DFT results

Within r2SCAN ΔSCF, a vacancy–O defect pair (VS–OS) in molybdenite (MoS2) (P6_3/mmc) (2H polytype, at the measured lattice, charge 0, atom: Mo with 1 O at 2.04 Å and 4 S at 2.39 to 2.40 Å, 2.0 Å from the defect) (remark: such values missed their lab check, which had only other elements) is found to have a binding-energy shift of the Mo 3d photoemission peak from its position in the defect-free material of 0.08 eV, an initial-state component of the molybdenum 3d XPS chemical shift, referenced to the defect-free host of 0.17 eV and a core-hole screening component of the molybdenum 3d XPS chemical shift vs. the defect-free crystal of -0.09 eV.